Computed values

HSE06 on r²SCAN+rVV10 geometries gives the 180° domain wall on (11-20) in wurtzite ZnO (the armchair inversion boundary, at -4% biaxial strain across the polar axis) (remark: not checked against measurements; small changes of the gap are unreliable) a calculated energy gap (of a single domain, on the supercell's k-mesh) of 2.48 eV, a calculated energy gap (with the walls, on the supercell's k-mesh) of 2.50 eV, a VBM shift relative to a single domain of 0.04 eV and a CBO relative to a single domain of 0.06 eV.
HSE06 on r²SCAN geometries gives a Ga atom (bonded to 4 O; 3.05 Å from the defect) at an O vacancy holding one H (charge +1; as H on metal; the missing O was bonded to 2 Ga and 1 Zn; nearest metals Zn at 2.0 Å, Ga at 2.5 Å, Ga at 3.3 Å, In at 3.6 Å and In at 3.7 Å) in low-density amorphous structure of InGaZnO<sub>4</sub> at 4.75 grams per cubic centimetre (remark: such values missed their lab check; a learned potential made the glass; includes a lasting rearrangement of the glass) a ⁷¹Ga quadrupole coupling C_Q (eQV_zz/h) of -10.0 MHz.
a collision-limit estimate on CCSD(T)//PBE0-D3(BJ) predicts that the gas-phase reaction ReI3 → ReI2 + I (remark: not checked against measurements) has an upper-limit estimate of log10(k<sub>∞</sub> / s⁻¹) at T = 200 °C of -6.7, an upper-limit estimate of log10(k<sub>∞</sub> / s⁻¹) at T = 300 °C of -2.9 and an upper-limit estimate of log10(k<sub>∞</sub> / s⁻¹) at T = 400 °C of -0.2.
DD-RSH-CAM gives Ge<sub>B</sub> in h-boron nitride in P6<sub>3</sub>/mmc, #194 (remark: this method missed its lab check on levels) a zero-phonon line (ZPL) for hole capture at q = 0 of 3.70 eV, a relaxation energy for hole capture in charge state 0 of 1.74 eV, a mean phonon energy E<sub>ph</sub> for capture of a hole by the 0 charge state of 62 meV, a HR factor S, lower limit (h⁺ capture, charge state 0) of 27.8, a classical NMP hole-capture barrier (initial charge state 0) of 0.56 eV and a peak emission energy E<sub>em</sub> for hole capture at charge 0 (if radiative) of 1.96 eV.
harmonic transition-state theory on optB88-vdW//rev-vdW-DF2 gives the reaction CFO* → CF* + O* on Rh(111) (remark: the same calculation in rev-vdW-DF2 missed its lab check on barriers) a decadic logarithm of the forward rate coefficient in s⁻¹ at 200 °C of -3.7, a decadic logarithm of the forward rate coefficient in s⁻¹ at 300 °C of -0.8, a decadic logarithm of the forward rate coefficient in s⁻¹ at 400 °C of 1.2 and a log₁₀(k_−1/s⁻¹), reverse step, per site with θ = 1 for each reacting adsorbate, T = 300 °C of -2.3.
scalar-relativistic r²SCAN gives a neutral Mg atom interacting with a neutral Rh atom in vacuum (lowest-energy electronic solution found) an energy of the HOMO with the atoms 0.2 Å apart of -4.93 eV, an energy of the HOMO with the atoms 0.25 Å apart of -4.83 eV, an energy of the HOMO with the atoms 0.3 Å apart of -4.75 eV, an energy of the HOMO with the atoms 0.35 Å apart of -4.63 eV, an energy of the HOMO with the atoms 0.4 Å apart of -3.88 eV and an energy of the HOMO with the atoms 0.45 Å apart of -4.31 eV.
B2GP-PLYP-D3(BJ)//ωB97X-D3(BJ) gives homolytic cleavage of the Cr–I bond in gaseous CrI (remark: not checked against measurements; includes a large, rough spin-orbit shift) a bond cleavage energy at 0 K of 2.72 eV.
HSE06 predicts that Mg on Ga's site in β-Ga2O3 in C2/m (in its lowest form at each charge) (remark: the supercell may bias an open shell's anisotropy; not checked against measurements) has an algebraically smallest eigenvalue of P<sub>ij</sub>, the elastic dipole tensor, in the +1 charge state with E<sub>F</sub> at the valence-band edge (positive if the crystal expands) of 1.8 eV, a middle eigenvalue of the elastic dipole tensor, charge state +1, E<sub>F</sub> at the valence band maximum (positive for lattice expansion) of 7.4 eV and a most positive principal value of the elastic dipole tensor for charge state +1, Fermi level pinned at the VBM (positive for an expansive defect) of 8.9 eV.
harmonic transition-state theory on rev-vdW-DF2 predicts that splitting of chemisorbed AlHCl<sub>2</sub> into adsorbed AlHCl and a chlorine adatom on Al-terminated θ-CuAl<sub>2</sub>(001) (remark: this method missed its lab check on barriers) has a decadic logarithm of the forward rate coefficient in s⁻¹ at 200 °C of 10.3, a decadic logarithm of the forward rate coefficient in s⁻¹ at 300 °C of 10.7, a decadic logarithm of the forward rate coefficient in s⁻¹ at 400 °C of 11.0, a log₁₀(k_−1/s⁻¹), reverse step, per site with θ = 1 for each reacting adsorbate, T = 300 °C of 10.8 and a base-10 logarithm of the reactive sticking coefficient at 300 °C of 0.0.
PBE0-D3(BJ) gives gaseous BH2OCH(CH2N(CH3)2)(CH3) a total dipole moment of 5.02 D, a HOMO energy of -6.63 eV, a calculated HOMO/LUMO gap, ΔE(H-L) of 6.27 eV, an E<sub>ZPE</sub> of 517.7 kJ mol⁻¹ and a S⦵ at 298 K of 377 J/(mol K).
r²SCAN+rVV10 gives the reaction O-H* + MoO2Cl2 → O-MoOCl2(OH)* on hydroxylated (-111) surface of monoclinic ZrO<sub>2</sub>, with 4.5 bridging OH groups per nm² (1.33 nm² supercell) a length of the new H-O bond in the product of 0.97 angstrom and a length of the new Mo-O bond in the product of 1.77 angstrom.
LDA gives a perovskite (CaTiO<sub>3</sub>)_8 cell with N occupying 1 and F occupying 1 of the O positions (lowest-energy config. found, stress = 0, SG P1, pseudocubic a ≤ b ≤ c, single domain, 0 K, const. strain) (remark: the same calculation in r2SCAN+rVV10 missed its lab check; functionals disagree on how polar it is; r2SCAN+rVV10 overestimates undoped CaTiO3's permittivity) a smallest principal static dielectric constant ε<sub>s</sub>,min of 92.7, a middle eigenvalue of ε<sub>static</sub> of 114 and a static relative permittivity ε<sub>r</sub> (maximum principal value) of 398.
ωB97M-V//ωB97X-D3(BJ) predicts that the gas-phase reaction e + AlH<sub>2</sub>(NH<sub>3</sub>) → AlH(NH<sub>3</sub>) + H⁺ + 2e (remark: not checked against measurements) has a thermochemical threshold at 0 K of 15.81 eV.
transition-state theory on HSE06-D3(BJ)//r²SCAN+rVV10 predicts that the reaction O-H* + ZnEt2 → O-ZnEt* + C2H6 (ZnEt2 = diethylzinc) on a-Al<sub>2</sub>O<sub>3</sub> with a surface OH coverage of 7.2 per nm² (in-plane cell area 1.11 nm², pressure of the gas 10 Pa) (remark: r2SCAN+rVV10 missed its lab check on sticking probabilities; one patch of a glass that a learned potential made; the slab has a lower form) has an Arrhenius activation energy for reaction from the adsorbed state (250 °C) of 0.42 eV, a base-10 logarithm of the unimolecular rate constant from the adsorbed state in s⁻¹ at 250 °C of 8.0, a log10 of the rate constant of the reverse reaction in s⁻¹ at 250 °C of -3.4 and a log10 of the reactive sticking probability at 250 °C of -0.1.
LDA predicts that a SrTiO<sub>3</sub>–CaZrO<sub>3</sub> perovskite superlattice with (111) orientation (2 and 2 cation planes in turn, stress-free, space group R3) (remark: not checked against measurements) has a calculated energy gap of 3.10 eV.
r²SCAN-D4//ωB97X-D3(BJ) gives gaseous Zr(MeCp)2⁻ (quartet, anion of: bis(methylcyclopentadienyl)zirconium) a ΔE<sub>elec</sub> (doublet − quartet) of 0.37 eV.
r2SCAN gives Si substituting for Mo at the Σ5 (310)[001] symmetric tilt grain boundary in bcc Mo (one Si atom per 0.31 nm² of boundary, pulled along its normal at 0 K with the lateral lattice held, 52-site bicrystal 5.2 Å across at its narrowest with boundaries 13 Å apart, strain counted from the clean bicrystal's length) a distance between the Mo-Mo neighbours that the load stretches most (at the highest stress) of 3.41 Å, a radius of the largest void, to the nearest nucleus (at the highest stress) of 2.4 Å and a largest lateral slip between neighbouring atoms (at the highest stress) of 0.3 Å.
ωB97X-D3(BJ) gives the gas-phase oxidative addition of SiH<sub>4</sub> to MoI<sub>4</sub> to form MoH(SiH<sub>3</sub>)I<sub>4</sub> (remark: a species has a lower, rearranged form) a Si···H separation in the product after cleavage of this bond of 3.77 angstrom, a Mayer's bond order for the ruptured silicon-hydrogen bond in the reaction product of 0.00, a Mo-Si distance in the product (new bond) of 2.57 angstrom, a product Mayer bond order for the newly created Mo–Si bond of 0.78, a Mo-H distance in the product (new bond) of 1.64 angstrom and a product Mayer bond order for the newly created Mo–H bond of 0.89.
r²SCAN + one-dimensional multiphonon theory with HSE06 coupling gives Cu<sub>i</sub> in α-quartz silica (total spin moment of 0 μB in the +1 charge state and 1 μB in the 0 charge state) (remark: one charge is never the lowest (negative U); one vibration describes it poorly; from an extrapolated curve; near or past the s-wave limit, so it only shows fast capture; such values missed their lab check badly, and real capture can be far faster) a direct MPE electron capture cross section at 300 K (initial charge +1) of 2.2e-12 cm².
rev-vdW-DF2 gives the Ru(10-10) slab with a single Cl-for-Ru substitution at 4.6 Å depth a Cl z-coordinate relative to the top atoms of the clean slab (positive towards vacuum) of -4.56 angstrom, an off-centre displacement of the chlorine atom of 0.52 angstrom, a shortest Cl–Ru distance of 2.32 angstrom, a Bader charge on Cl of -0.42 e and a maximum host-atom displacement Δr<sub>max</sub> of 0.10 angstrom.
r2SCAN gives the intrinsic stacking fault on (111) in C in Fd-3m (under 3% tensile strain along the plane's normal, counting the work against that constant stress) (remark: not checked against measurements) a planar fault energy of 118 mJ/m².
r²SCAN+rVV10//rev-vdW-DF2 predicts that the reaction of adsorbed Ta(CH<sub>3</sub>O)<sub>2</sub> with adsorbed H to form adsorbed Ta(CH<sub>3</sub>O) and CH<sub>3</sub>OH on the N-terminated (10-11) surface of ε-TaN (remark: the same calculation in rev-vdW-DF2 missed its lab check; the saddle is only one stage's, and another may be higher; DFT didn't follow the whole path) has a ΔE‡ from the separately adsorbed reactants of 3.04 eV.
HSE06 on r²SCAN geometries predicts that a Zn atom (neighbours O at 1.90, 1.92 and 2.00 Å; nearest metal Ga at 2.63 Å; 4.88 Å from the defect) at an O vacancy holding one H (charge 0; as H on metal; the missing O was bonded to 1 Ga and 2 Zn; nearest metals Zn at 1.5 Å, Zn at 2.1 Å, Ga at 2.7 Å, Ga at 3.0 Å and Ga at 3.4 Å) in amorphous gallium-zinc oxide (1:1 Ga:Zn) (remark: not checked against measurements; a learned potential made the glass; the isotropic part lacks core polarization; this form is never the stable one in HSE06) has a zinc-67 isotropic hyperfine constant of 175 MHz, a smallest-magnitude principal value of the ⁶⁷Zn hyperfine tensor of 161 MHz, an intermediate-magnitude principal value of the ⁶⁷Zn hyperfine tensor of 165 MHz and a principal ⁶⁷Zn HFCC (largest in magnitude) of 199 MHz.
DD-r²SCAN gives interstitial H next to interstitial N in monoclinic HfO2 in P21/c (net spin 1 μB at charge +1 and 0 μB at charge 0, in a metastable form at charge 0) (remark: one charge is never the lowest (negative U); the host also self-traps holes; from an extrapolated curve; such barriers missed their lab check, and real ones can be far lower) a classical thermal barrier for hole capture from the 1D configuration-coordinate model, starting charge state 0 of 0.31 eV.